DFT results

## cadmium indium molybdenum oxide (CdInMoO4) in Imma, #74
r²SCAN+U results
shear modulus: 41 GPa
elastic modulus: 114 GPa

## Cs3ReF8 in I4/mmm
hybrid DFT (HSE06) results
calculated band gap E_g: 3.8 eV